* amorphous indium-gallium oxide (1:2 In:Ga), Ga atom (bonded to 5 O; 2.89 Å from the defect) at interstitial H (charge +1; as a hydroxyl; nearest metals Ga at 2.5 Å, Ga at 2.6 Å, Ga at 2.8 Å, Ga at 2.9 Å and In at 3.1 Å): HSE06 on r2SCAN geometries (remark: such values missed their lab check; a learned potential made the glass; includes a lasting rearrangement of the glass) C_Q(⁷¹Ga) 11.6 MHz
* amorphous indium-gallium oxide (1:5 In:Ga), Ga atom (bonded to 4 O; 3.83 Å from the defect) at an O vacancy with one H 2.2 Å away (charge -1; as H on metal; the missing O was bonded to 3 Ga; the metals nearest to the vacant site are Ga at 1.5 Å, Ga at 1.6 Å, Ga at 2.2 Å, In at 3.2 Å and Ga at 3.4 Å): DFT (r2SCAN) (remark: such values missed their lab check; a learned potential made the glass; metals trap two of the electrons, and in HSE06 such forms are almost never as stable as charge +1) C_Q(⁷¹Ga) 18.6 MHz, electric-field-gradient (EFG) asymmetry η 0.14
* amorphous In-Ga-Zn oxide (In:Ga:Zn = 1:4:1), Ga atom (bonded to 4 O; 3.18 Å from the defect) at an O vacancy (charge 0; the missing O was bonded to 1 In and 2 Ga; nearest metals In at 1.2 Å, Ga at 1.6 Å, Ga at 3.2 Å, Ga at 3.3 Å and Ga at 3.4 Å): LAK on r2SCAN geometries (remark: such values missed their lab check; a learned potential made the glass; includes a lasting rearrangement of the glass) C_Q(⁷¹Ga) -17.5 MHz
* amorphous In-Ga oxide (In:Ga = 2:1), Ga atom (bonded to 5 O; 2.37 Å from the defect) at interstitial H (charge +1; as a hydroxyl; nearest metals Ga at 2.4 Å, In at 2.6 Å, Ga at 2.7 Å, In at 2.7 Å and Ga at 2.8 Å): DFT (r2SCAN) (remark: such values missed their lab check; a learned potential made the glass) C_Q(⁷¹Ga) -28.9 MHz, electric-field-gradient (EFG) asymmetry η 0.24
* amorphous gallium-zinc oxide (1:2 Ga:Zn), Ga atom (bonded to 4 O at 1.81 to 1.97 Å), sample 3, generated by quenching, no defect introduced: DFT (r2SCAN) (remark: such values missed their lab check; a learned potential made the glass) C_Q(⁷¹Ga) 25.3 MHz, electric-field-gradient (EFG) asymmetry η 0.88
* amorphous In-Ga oxide (In:Ga = 1:1), Ga atom (bonded to 4 O; 3.05 Å from the defect) at an O vacancy holding two H (charge +2; as one H on metal and a hydroxyl; the missing O was bonded to 3 Ga; nearest metals Ga at 1.9 Å, Ga at 2.0 Å, Ga at 2.4 Å, In at 3.3 Å and Ga at 3.3 Å): LAK on r2SCAN geometries (remark: such values missed their lab check; a learned potential made the glass) C_Q(⁷¹Ga) 12.3 MHz
* amorphous phase of In-Ga-Zn-O with 3:1:1 cation stoichiometry, Ga atom (bonded to 4 O; 3.25 Å from the defect) at an O vacancy with one H 2.2 Å away (charge -1; as H on metal; the missing O was bonded to 2 In and 1 Zn; the metals nearest to the vacant site are In at 1.6 Å, Zn at 1.7 Å, In at 2.4 Å, Ga at 3.3 Å and In at 3.5 Å): HSE06 on r2SCAN geometries (remark: such values missed their lab check; a learned potential made the glass; it may ionize in a larger cell; metals trap two of the electrons, and in HSE06 such forms are almost never as stable as charge +1; the sign means little, as η is near 1) C_Q(⁷¹Ga) 22.8 MHz
* amorphous phase of In-Ga-Zn-O with 2:3:1 cation stoichiometry, Ga atom (bonded to 4 O; 3.53 Å from the defect) at an O vacancy (charge 0; the missing O was bonded to 3 In and 1 Ga; nearest metals In at 1.7 Å, In at 2.3 Å, Ga at 2.5 Å, Ga at 2.8 Å and In at 2.8 Å): DFT (r2SCAN) (remark: such values missed their lab check; a learned potential made the glass) C_Q(⁷¹Ga) 16.2 MHz, electric-field-gradient (EFG) asymmetry η 0.40
* a-Ga2O3, Ga atom (bonded to 4 O; 3.42 Å from the defect) at an O vacancy (charge +2; the missing O was bonded to 4 Ga; nearest metals Ga at 2.1 Å, Ga at 2.1 Å, Ga at 2.3 Å, Ga at 2.4 Å and Ga at 3.1 Å): HSE06 on r2SCAN geometries (remark: such values missed their lab check; a learned potential made the glass) C_Q(⁷¹Ga) 12.7 MHz
* amorphous phase of In-Ga-Zn-O with 1:3:2 cation stoichiometry, Ga atom (bonded to 5 O; to 4 O without the defect; 3.44 Å from the defect) at an O vacancy holding one H (charge +1; as H on metal; the missing O was bonded to 3 Ga; nearest metals Ga at 1.8 Å, Ga at 1.8 Å, Ga at 3.3 Å, Ga at 3.4 Å and Ga at 3.4 Å): HSE06 on r2SCAN geometries (remark: such values missed their lab check; a learned potential made the glass) C_Q(⁷¹Ga) -23.9 MHz
* amorphous gallium-zinc oxide (1:1 Ga:Zn), Ga atom (bonded to 4 O; 3.34 Å from the defect) at an O vacancy (charge +2; the missing O was bonded to 2 Ga and 1 Zn; nearest metals Ga at 2.0 Å, Ga at 2.1 Å, Zn at 2.5 Å, Ga at 3.3 Å and Ga at 3.4 Å): LAK on r2SCAN geometries (remark: such values missed their lab check; a learned potential made the glass) C_Q(⁷¹Ga) 17.1 MHz
* low-density a-InGaZnO4 (ρ = 5.53 g/cm³), Ga atom (bonded to 4 O; 3.35 Å from the defect) at two interstitial H from a split H2 (charge 0; as one H on metal and a hydroxyl; the metals nearest to either H are Zn at 1.6 Å, Ga at 2.4 Å, Zn at 2.5 Å, Ga at 2.6 Å and Zn at 2.7 Å): HSE06 on r2SCAN geometries (remark: such values missed their lab check; a learned potential made the glass) C_Q(⁷¹Ga) -20.1 MHz
* amorphous phase of In-Ga-Zn-O with 2:1:3 cation stoichiometry, Ga atom (bonded to 4 O; 3.75 Å from the defect) at an O vacancy holding one H (charge -1; as H on metal; the missing O was bonded to 2 In and 2 Zn; nearest metals In at 1.4 Å, In at 2.3 Å, Zn at 2.4 Å, Zn at 3.1 Å and Zn at 3.1 Å): DFT (r2SCAN) (remark: such values missed their lab check; a learned potential made the glass; it may ionize in a larger cell; metals trap two of the electrons, and in HSE06 such forms are almost never as stable as charge +1; the sign means little, as η is near 1) C_Q(⁷¹Ga) -8.7 MHz, electric-field-gradient (EFG) asymmetry η 0.99
* amorphous gallium-zinc oxide (5:1 Ga:Zn), Ga atom (bonded to 5 O at 1.88 to 2.04 Å), sample 7, generated by quenching, no defect introduced: HSE06 on r2SCAN geometries (remark: such values missed their lab check; a learned potential made the glass; the sign means little, as η is near 1) C_Q(⁷¹Ga) 29.8 MHz
* amorphous gallium-zinc oxide (2:1 Ga:Zn), Ga atom (bonded to 4 O; 2.76 Å from the defect) at interstitial H (charge -1; as H on metal; nearest metals Ga at 1.5 Å, Ga at 2.5 Å, Ga at 2.8 Å, Ga at 3.0 Å and Ga at 3.1 Å): HSE06 on r2SCAN geometries (remark: such values missed their lab check; a learned potential made the glass; usually not the lowest form at this charge) C_Q(⁷¹Ga) 18.1 MHz
* amorphous phase of In-Ga-Zn-O with 3:2:1 cation stoichiometry, Ga atom (bonded to 4 O at 1.84 to 1.91 Å), sample 6, generated by quenching, no defect introduced: HSE06 on r2SCAN geometries (remark: such values missed their lab check; a learned potential made the glass) C_Q(⁷¹Ga) 19.7 MHz
* amorphous In-Ga-Zn oxide (In:Ga:Zn = 2:1:2), Ga atom (neighbours O at 1.81, 1.83 and 1.91 Å; H at 1.52 Å; nearest metal In at 3.01 Å; 1.52 Å from the defect) at an O vacancy with one H 3.5 Å away (charge -1; as H on metal; the missing O was bonded to 1 In, 1 Ga and 1 Zn; the metals nearest to the vacant site are Zn at 1.7 Å, In at 1.9 Å, In at 2.4 Å, Zn at 3.3 Å and In at 3.4 Å): HSE06 on r2SCAN geometries (remark: such values missed their lab check; a learned potential made the glass; it may ionize in a larger cell; metals trap two of the electrons, and in HSE06 such forms are almost never as stable as charge +1; the sign means little, as η is near 1) C_Q(⁷¹Ga) 25.7 MHz, electric-field-gradient (EFG) asymmetry η 0.95